Compound & System & Functional & Remark & Result \\
\hline
single Ru adatom on Mo(110) with Zn in a quarter of its top layer & - & r2SCAN+rVV10 & this method missed its lab check on metal adatoms; the added element's arrangement is assumed & adsorption energy relative to the free atom (negative = bound) -5.988 eV \\
bare Ru(0001) & C atom (in C14H16Ru; bonded to 2 H and 2 C; one of 2 alike) of reacted Ru(EtCp)2 (split into C14H16Ru (on Ru) and 2 × H (on Ru)), coverage 0.99 per nm² & r2SCAN ΔSCF on r2SCAN+rVV10 geometries & not checked against measurements; other products may be lower; the hole is probably overscreened in this small cell; a charge-transfer final state, so the main line may lie higher & core-level C 1s binding-energy shift (relative to C bonded to 2 H and 2 C in gaseous Ru(EtCp)2, after adding the adsorbate-free surface's work function) 0.28 eV; final-state (screening) part of the C 1s shift (relative to C bonded to 2 H and 2 C in gaseous Ru(EtCp)2, after adding the adsorbate-free surface's work function) -1.39 eV \\